monoclinic Sb₂Se (space group P2/m) by r2SCAN+rVV10 -> width of the hyperbolic region 0.00 eV, ⟨ε_2^inter⟩ (800–2500 nm) 64
monoclinic Ba₂Mg₅Zn₄ (space group C2/m) by r²SCAN -> width of the hyperbolic region 0.00 eV, ⟨ε_2^inter⟩ (800–2500 nm) 46
monoclinic Mg₂Pd₅Pt₅ (space group C2/m) by r²SCAN -> ε′(633 nm) -13, optical dielectric constant (imaginary part, 633 nm) 21
Ge2O3 (space group R-3) by r2SCAN+rVV10 -> density-of-states mass of conduction electrons 4.6 m_0, conduction-band effective DOS at 300 K 2.5e+20 per cm³, energy separation between the two lowest conduction bands 0.50 eV, effective hole mass 0.72 m_0, m_h* (DOS) 0.71 m_0, effective density of states in the valence band at 300 K 1.5e+19 per cm³
cubic BaAlF₆ (space group Fm3̄m) by r²SCAN -> maximum local spin magnetic moment μ_spin within a sphere 0.16 Bohr magnetons
tetragonal LaRhCuSi₂ (space group I4̄m2) by r²SCAN -> lanthanum 5d occupation number per atom 2.3, centre of gravity of the occupied La 5d states with respect to the Fermi energy -2.70 eV, lanthanum 4f occupation number per atom 0.2, centre of gravity of the occupied La 4f states with respect to the Fermi energy -2.17 eV, rhodium 4d occupation number per atom 8.4, centre of gravity of the occupied Rh 4d states with respect to the Fermi energy -2.81 eV
monoclinic Na₂PbRhF₈ (space group P2/m) by HSE06 -> computed VBM–CBM gap 1.57 eV
La4BiSe2S (space group Imma) by r2SCAN+rVV10 -> La 5d partial density of states at the Fermi level per eV per La atom 0.73, La 4f partial density of states at the Fermi level per eV per La atom 0.17, Bi 6s partial density of states at the Fermi level per eV per Bi atom 0.001, Bi 6p partial density of states at the Fermi level per eV per Bi atom 0.14, Se 4p partial density of states at the Fermi level per eV per Se atom 0.059, S 3p partial density of states at the Fermi level per eV per S atom 0.046
Ca8Au2Sn (space group C2/m) by r²SCAN -> DOS at E_F 0.51 per eV per atom
monoclinic YAgSnS₃ (space group P2₁/m) by r²SCAN -> electron effective mass along b 0.58 m_0, m_e* (3° from [100]) 0.60 m_0, electron effective mass at 3° from the normal to the ab plane 2.4 m_0
monoclinic BaTi₅O₁₁ (space group P2₁/c) by HSE06 -> computed VBM–CBM gap 4.29 eV
orthorhombic Hf₂Co₂Ga (space group Immm) by r²SCAN -> J_s 0.23 T, spin polarization P at the Fermi energy 26 %
orthorhombic Sr₂Au₄In₃ (space group Cmce) by r²SCAN -> N(E_F) with SOC 0.37 per eV per atom
rhombohedral Ba₂CoIrGa₆ (space group R3̄m) by r²SCAN -> elastic stiffness C11 119 GPa, elastic stiffness C12 69.5 GPa, elastic stiffness C13 57.1 GPa, elastic stiffness C33 124 GPa, elastic stiffness C44 62.1 GPa, elastic stiffness C14 -21.0 GPa
β-cristobalite SiO₂ (space group Fd3̄m) by r²SCAN -> energy separation ΔE to the next valence band 0.00 eV
triclinic Li₅Cr₂V₃O₁₀ (space group P1̄) by r2SCAN+U -> chromium electric field gradient (V_zz) -0.86 ×10²¹ V/m², EFG asymmetry parameter η at the Cr site 0.08, absolute value of the nuclear quadrupole coupling constant of chromium 3.12 MHz, highest-frequency Cr NQR line 1.56 MHz
triclinic C₁₉H₁₄NOPS (space group P1̄) by r2SCAN+rVV10 -> mean Bader basin volume V_Bader of C 11.6 Å³, mean Bader basin volume V_Bader of H 6.6 Å³, mean Bader basin volume V_Bader of P 4.9 Å³, mean Bader basin volume V_Bader of O 18.9 Å³, mean Bader basin volume V_Bader of N 17.4 Å³, mean Bader basin volume V_Bader of S 26.8 Å³
C16H10Cl4O6Zn (space group P-1) by r2SCAN+rVV10 -> mean Bader effective charge Q_B of Zn 1.40 e, mean Bader effective charge Q_B of H 0.09 e, mean Bader effective charge Q_B of C 0.37 e, mean Bader effective charge Q_B of O -1.23 e, mean Bader effective charge Q_B of Cl -0.23 e
tetragonal La₂Ag₄Ga₃Al (space group P4̄m2) by r²SCAN -> absorptive part of the interband relative permittivity at 0.5 eV 58, absorptive part of the interband relative permittivity at 0.75 eV 38, absorptive part of the interband relative permittivity at 1 eV 26, absorptive part of the interband relative permittivity at 1.25 eV 21, absorptive part of the interband relative permittivity at 1.5 eV 18, absorptive part of the interband relative permittivity at 2 eV 15
tetragonal Zr₅MnRu₄ (space group P4/mmm) by r²SCAN -> J_s 0.15 T, spin polarization P at the Fermi energy 3 %
La2ZnRhO6 (space group R-3) by r²SCAN -> net spin moment 0.10 μB/atom
monoclinic Au₆Zn₂Ge (space group C2/m) by HSE06 -> computed VBM–CBM gap 0.00 eV
CrPd2Pt (space group I-4m2) by r²SCAN -> chromium 3d occupation number per atom 4.8, centre of gravity of the occupied Cr 3d states with respect to the Fermi energy -1.93 eV, palladium 4d occupation number per atom 9.3, centre of gravity of the occupied Pd 4d states with respect to the Fermi energy -2.96 eV, platinum 5d occupation number per atom 9.0, centre of gravity of the occupied Pt 5d states with respect to the Fermi energy -3.22 eV
Sr4GaMoO8 (space group Cmmm) by r2SCAN+U -> electron band mass 1.90 m_0